First-principles data

Crystal	Space group	System	Method	Remark	Heat of formation [eV atom⁻¹]	experiment
NaAlSiO4	P63	-	SevenNet-l3i5 (machine-learned potential)	-	-2.72	NaAlSiO4 (phase not stated): formation enthalpy = -2094.7 kJ/mol, or -3.1014 eV/atom (298 K)
Hf<sub>2</sub>WZrN<sub>4</sub>	P-3m1, No. 164	-	GGA-PBE	-	-1.11	-
HfMoSe4	-	sheet	DFT-LDA	doubtful: it includes the strain energy of another functional's geometry	-0.80	-
AlInP<sub>2</sub>	P-4m2, No. 115	-	PET-OMAD-S (machine-learned potential)	-	-0.37	-
AgYSi	P-62m, No. 189	-	GGA-PBEsol	-	-0.69	-
Ca2BiTaO6	P4/mmm	-	r²SCAN+rVV10	-	-2.37	-
L12 AuAg<sub>3</sub>	-	-	GGA-PBE	-	-0.05	-
In<sub>8</sub>P<sub>7</sub>As	R3, No. 146	-	MACE-MPA-0 (machine-learned potential)	-	-0.09	-
HfGeSi<sub>2</sub>O<sub>8</sub>	Cmm2, No. 35	-	r²SCAN	doubtful: it includes the strain energy of another functional's geometry	-2.77	-
Mg2Pb	Fm-3m	-	r²SCAN+D3(BJ)	doubtful: it includes the strain energy of another functional's geometry	-0.19	formation enthalpy = -52.72 kJ/mol (antifluorite, 300 K)
Al<sub>2</sub>InP<sub>3</sub>	Cm, No. 8	-	GGA-PBEsol	-	-0.44	-
SnSrS<sub>3</sub>	P6<sub>3</sub>mc, No. 186	-	r²SCAN+rVV10	-	-1.17	-
Li4CuF5	I4/mmm	-	SevenNet-l3i5 (machine-learned potential)	-	-2.52	-
PtSnS<sub>4</sub>	P2/m, No. 10	-	PET-OMat-S+D3(BJ) (machine-learned potential)	-	-0.53	-
ZnPbSe<sub>2</sub>	I4/mcm, No. 140	-	r²SCAN	-	-0.60	-
w-BN	P6<sub>3</sub>mc, No. 186	-	PET-OMat-S (machine-learned potential)	-	-1.25	formation enthalpy = -262 kJ/mol, or -1.36 eV/atom (w-BN (wurtzitic), 298 K, derived from measured w-BN to h-BN transformation enthalpy, differential scanning calorimetry)
Mo2PtCo	P3m1	-	DFT-LDA	doubtful: it includes the strain energy of another functional's geometry	0.12	-
Ag<sub>2</sub>SbPS<sub>4</sub>	C2/m, No. 12	-	PET-OMAD-S (machine-learned potential)	-	-0.08	-
NbTaK<sub>2</sub>O<sub>6</sub>	P4mm, No. 99	-	SevenNet-0+D3(BJ) (machine-learned potential)	-	-2.65	-
SnTiBa<sub>2</sub>O<sub>6</sub>	P4/mmm, No. 123	-	GGA-PBEsol	-	-2.74	-
RuTaO<sub>4</sub>	P2<sub>1</sub>/c, No. 14	-	r²SCAN	doubtful: it includes the strain energy of another functional's geometry	-2.06	-
Ga<sub>2</sub>Zn<sub>2</sub>CdO<sub>6</sub>	R3m, No. 160	-	GGA-PBEsol	-	-1.56	-
InAlSc<sub>4</sub>N<sub>6</sub>	C2, No. 5	-	PET-OMAD-S (machine-learned potential)	-	-1.53	-
Mo<sub>3</sub>Se<sub>4</sub>Te<sub>2</sub>	-	ultrathin sheet	r²SCAN	doubtful: it includes the strain energy of another functional's geometry	-0.36	-
NiMn<sub>2</sub>Fe	P4/mmm, No. 123	-	GGA-PBE	not the ground state; doubtful	0.03	-
Pb<sub>2</sub>SbTaO<sub>6</sub>	Amm2, No. 38	-	GGA-PBE	doubtful: it includes the strain energy of another functional's geometry	-1.64	-
SnCdSTe	P4/mmm, No. 123	-	DFT-LDA	-	-0.31	-
CaF2-type NiSi<sub>2</sub>	-	-	GGA-PBE	-	-0.35	formation enthalpy = -94.2 kJ/mol (298 K)
CuAl	Imma, No. 74	-	PET-MAD-S 1.6 (machine-learned potential)	-	-0.11	CuAl (η2, C2/m): formation enthalpy = -39.9 kJ/mol, or -0.207 eV/atom
Hf<sub>2</sub>CN	Cm, No. 8	-	PET-OMAD-S (machine-learned potential)	-	-1.37	-
Ta<sub>2</sub>B	I4/mcm, No. 140	-	PET-OMat-S (machine-learned potential)	-	-0.53	-
K2PdCl4	P4/mmm	-	r²SCAN+rVV10	-	-1.66	formation enthalpy = -1083.6 kJ/mol (single crystal, 298 K)